First-principles data

PBEsol+DMFT gives Bi₃FeO (space group Pm3̄m) (on the lattice of Bi3GaO) a maximum long-time d-shell magnetic moment in the paramagnetic phase of 2.855 μ_B and an instantaneous d-shell moment (maximum over sites) of 2.922 μ_B.

PBEsol+DMFT predicts that NbPt3 (space group Fmmm) has a maximum long-time d-shell magnetic moment in the paramagnetic phase of 0.097 μ_B, an instantaneous d-shell moment (maximum over sites) of 1.707 μ_B and a quasiparticle mass enhancement of 1.066.

PBEsol+DMFT gives niobium indium carbide (space group R3̄m) (on the lattice of Zr2InC) a maximum long-time d-shell magnetic moment in the paramagnetic phase of 0.133 μ_B, an instantaneous d-shell moment (maximum over sites) of 1.712 μ_B and a quasiparticle mass enhancement of 1.111.

PBEsol+DMFT gives Sc₂TiIn₃ (space group P4/mmm) a maximum long-time d-shell magnetic moment in the paramagnetic phase of 0.506 μ_B, an instantaneous d-shell moment (maximum over sites) of 1.707 μ_B and a quasiparticle mass enhancement of 1.157.

PBEsol+DMFT predicts that HfV2Se4 (space group Imma) has a maximum long-time d-shell magnetic moment in the paramagnetic phase of 2.950 μ_B and an instantaneous d-shell moment (maximum over sites) of 3.108 μ_B.

PBEsol+DMFT predicts that Ti₄CN₂ (space group I4̄m2) has a maximum long-time d-shell magnetic moment in the paramagnetic phase of 0.183 μ_B, an instantaneous d-shell moment (maximum over sites) of 1.549 μ_B and a quasiparticle mass enhancement of 1.216.

PBEsol+DMFT predicts that MnCo₂In (space group Fm3̄m) has a maximum long-time d-shell magnetic moment in the paramagnetic phase of 3.580 μ_B and an instantaneous d-shell moment (maximum over sites) of 3.735 μ_B.

PBEsol+DMFT predicts that VInSbF₆ (space group P3) (+2% biaxial strain in the (0001) plane, other dimensions held) has a maximum long-time d-shell magnetic moment in the paramagnetic phase of 2.971 μ_B and an instantaneous d-shell moment (maximum over sites) of 3.004 μ_B.

PBEsol+DMFT predicts that TiSiC₂ (space group R3m) (at 1.5 GPa) has a maximum long-time d-shell magnetic moment in the paramagnetic phase of 0.037 μ_B and an instantaneous d-shell moment (maximum over sites) of 1.465 μ_B.

PBEsol+DMFT predicts that RuPtAl₂ (space group P4/mmm) has a maximum long-time d-shell magnetic moment in the paramagnetic phase of 0.014 μ_B, an instantaneous d-shell moment (maximum over sites) of 1.362 μ_B and a quasiparticle mass enhancement of 1.062.

PBEsol+DMFT gives Cd₂Mn₅Te₇ (space group R3m) (remark: not the ground state) a maximum long-time d-shell magnetic moment in the paramagnetic phase of 4.822 μ_B and an instantaneous d-shell moment (maximum over sites) of 4.840 μ_B.

PBEsol+DMFT predicts that Hf2ZrMoC4 (space group Pmmm) has a maximum long-time d-shell magnetic moment in the paramagnetic phase of 0.153 μ_B, an instantaneous d-shell moment (maximum over sites) of 1.744 μ_B and a quasiparticle mass enhancement of 1.053.

PBEsol+DMFT predicts that Cs2KMoBr6 (space group Fm-3m) has a maximum long-time d-shell magnetic moment in the paramagnetic phase of 2.858 μ_B and an instantaneous d-shell moment (maximum over sites) of 3.057 μ_B.

PBEsol+DMFT predicts that Co₂HfSi₂ (space group I4/mmm) (+3.6% shear strain between [100] and [001]) has a maximum long-time d-shell magnetic moment in the paramagnetic phase of 0.121 μ_B, an instantaneous d-shell moment (maximum over sites) of 1.347 μ_B and a quasiparticle mass enhancement of 1.234.

PBEsol+DMFT predicts that HfRuIrTl (space group F4̄3m) has a maximum long-time d-shell magnetic moment in the paramagnetic phase of 0.074 μ_B, an instantaneous d-shell moment (maximum over sites) of 1.447 μ_B and a quasiparticle mass enhancement of 1.107.

PBEsol+DMFT gives MnIrBr₆ (space group R3̄) a maximum long-time d-shell magnetic moment in the paramagnetic phase of 4.787 μ_B and an instantaneous d-shell moment (maximum over sites) of 4.811 μ_B.

PBEsol+DMFT gives Zr₂TiVN₄ (space group P3m1) (on the lattice of Zr2TiNbN4) a maximum long-time d-shell magnetic moment in the paramagnetic phase of 0.503 μ_B, an instantaneous d-shell moment (maximum over sites) of 1.810 μ_B and a quasiparticle mass enhancement of 1.299.

PBEsol+DMFT predicts that ZrNi₄Sn (space group F4̄3m) (on the lattice of ZrNi4Zn) has a maximum long-time d-shell magnetic moment in the paramagnetic phase of 0.094 μ_B, an instantaneous d-shell moment (maximum over sites) of 1.012 μ_B and a quasiparticle mass enhancement of 1.373.

PBEsol+DMFT predicts that Zr₃NbAl₂C₂ (space group P3m1) has a maximum long-time d-shell magnetic moment in the paramagnetic phase of 0.052 μ_B, an instantaneous d-shell moment (maximum over sites) of 1.696 μ_B and a quasiparticle mass enhancement of 1.029.

PBEsol+DMFT gives SnTiS₂Se₂ (space group P3m1) a maximum long-time d-shell magnetic moment in the paramagnetic phase of 0.021 μ_B and an instantaneous d-shell moment (maximum over sites) of 1.435 μ_B.

PBEsol+DMFT predicts that Cs₂RuZnC₆N₆ (space group Fm3̄m) has a maximum long-time d-shell magnetic moment in the paramagnetic phase of 0.000 μ_B and an instantaneous d-shell moment (maximum over sites) of 1.365 μ_B.

PBEsol+DMFT gives YHfPtPd (space group F4̄3m) a maximum long-time d-shell magnetic moment in the paramagnetic phase of 0.000 μ_B, an instantaneous d-shell moment (maximum over sites) of 0.768 μ_B and a quasiparticle mass enhancement of 1.004.

PBEsol+DMFT predicts that NbIO₄F₂ (space group P1) has a maximum long-time d-shell magnetic moment in the paramagnetic phase of 0.000 μ_B and an instantaneous d-shell moment (maximum over sites) of 1.341 μ_B.

PBEsol+DMFT predicts that Ru₄RhAl₅ (space group P4/mmm) has a maximum long-time d-shell magnetic moment in the paramagnetic phase of 0.134 μ_B, an instantaneous d-shell moment (maximum over sites) of 1.405 μ_B and a quasiparticle mass enhancement of 1.191.

PBEsol+DMFT gives CrIr₂ (space group Fmmm) a maximum long-time d-shell magnetic moment in the paramagnetic phase of 0.397 μ_B, an instantaneous d-shell moment (maximum over sites) of 2.040 μ_B and a quasiparticle mass enhancement of 1.229.

PBEsol+DMFT predicts that palladium tetrafluoride (space group Fdd2) has a maximum long-time d-shell magnetic moment in the paramagnetic phase of 0.000 μ_B and an instantaneous d-shell moment (maximum over sites) of 1.037 μ_B.

PBEsol+DMFT predicts that PrRuSi (space group P4/nmm) (on the lattice of PrCoSi) has a maximum long-time d-shell magnetic moment in the paramagnetic phase of 0.089 μ_B, an instantaneous d-shell moment (maximum over sites) of 1.451 μ_B and a quasiparticle mass enhancement of 1.072.

PBEsol+DMFT predicts that Rh₂CuSn (space group I4/mmm) has a maximum long-time d-shell magnetic moment in the paramagnetic phase of 0.044 μ_B, an instantaneous d-shell moment (maximum over sites) of 1.135 μ_B and a quasiparticle mass enhancement of 1.142.

PBEsol+DMFT gives LaCoIrGe₂ (space group I4̄m2) a maximum long-time d-shell magnetic moment in the paramagnetic phase of 0.232 μ_B, an instantaneous d-shell moment (maximum over sites) of 1.436 μ_B and a quasiparticle mass enhancement of 1.219.

PBEsol+DMFT predicts that TaNb3Mo3Al (space group R3) has a maximum long-time d-shell magnetic moment in the paramagnetic phase of 0.105 μ_B, an instantaneous d-shell moment (maximum over sites) of 1.770 μ_B and a quasiparticle mass enhancement of 1.092.

PBEsol+DMFT predicts that MnRuP₄ (space group P2/m) has a maximum long-time d-shell magnetic moment in the paramagnetic phase of 0.976 μ_B, an instantaneous d-shell moment (maximum over sites) of 2.000 μ_B and a quasiparticle mass enhancement of 2.110.

PBEsol+DMFT gives vanadium phosphide (space group P6̄m2) a maximum long-time d-shell magnetic moment in the paramagnetic phase of 0.075 μ_B, an instantaneous d-shell moment (maximum over sites) of 1.836 μ_B and a quasiparticle mass enhancement of 1.230.